Simulation summary

Formula	Symmetry	Case	Theory	Remark	Result
CuZr	Pm-3m	+1.5% uniaxial strain along [111]	MACE-MPA-0 (machine-learned potential)	-	strain energy per atom 1.575 meV/atom; σ_uniaxial (tensile > 0) 1.916 GPa
Fe1 Ni5	Cmmm	uniaxially strained by +4.5% along [001]	PET-OMat-S (machine-learned potential)	-	strain energy per atom 11.36 meV/atom; σ_uniaxial (tensile > 0) 7.702 GPa
σ-Ta2Al	-	biaxial ε_∥ = +2.4%, (110) plane	EAM (force field)	-	strain energy per atom 13.68 meV/atom; average in-plane normal stress (+ tensile, − compressive) 4.984 GPa
Cu4 Ti3	I4/mmm	uniaxially strained by -0.75% along [110]	EAM (force field)	doubtful: it relaxed to a cell whose proportions differ from the given one's by over 8%	strain energy per atom 0.253 meV/atom; σ_uniaxial (tensile > 0) -0.764 GPa
phosphorus	R-3m	uniaxially strained by -1.2% along [0001]	r²SCAN+D3(BJ)	-	strain energy per atom 0.273 meV/atom; σ_uniaxial (tensile > 0) -0.294 GPa
Ag1 As2 La2 O1	C2/m	uniaxially strained by +0.8% along [001]	MACE-MPA-0+D3(BJ) (machine-learned potential)	-	strain energy per atom 0.277 meV/atom; σ_uniaxial (tensile > 0) 0.520 GPa
Ag2 Br4 K1 Rb5	C2/m	uniaxially strained by -1.5% along [100]	DFT (PBEsol)	-	strain energy per atom 0.297 meV/atom; σ_uniaxial (tensile > 0) -0.153 GPa
eta2-AlCu	C2/m	+2.25% biaxial strain in the (001) plane, other dimensions held	EAM (force field)	-	strain energy per atom 15.95 meV/atom; average in-plane normal stress (+ tensile, − compressive) 7.691 GPa
Fe1 Hf2 Pt1 Sb2	I-42d	biaxial ε_∥ = +1.2%, (001) plane	DFT (PBEsol)	-	strain energy per atom 4.832 meV/atom; average in-plane normal stress (+ tensile, − compressive) 3.253 GPa
Al6 Ni5	Immm	biaxial ε_∥ = +1%, (001) plane	PET-OMat-S (machine-learned potential)	-	strain energy per atom 2.163 meV/atom; average in-plane normal stress (+ tensile, − compressive) 2.623 GPa
Co1 Si1 V1	Pnma	biaxial ε_∥ = +3%, (010) plane	DFT (r2SCAN)	doubtful	strain energy per atom 19.57 meV/atom
ZnSnSb2	I-42d	+2.4% uniaxial strain along [110], other dimensions held	PET-MAD-S 1.6 (machine-learned potential)	-	strain energy per atom 4.146 meV/atom; σ_uniaxial (tensile > 0) 1.791 GPa